compound, space group, method, remark, energy of mixing from Pb3Cd2S5 and Sn3Cd2S5 in the C2/m structure [meV/atom]
Sn₂PbCd₂S₅, "C2/m, #12", LC-ωPBE, doubtful: it includes the strain energy of another functional's geometry, -2.906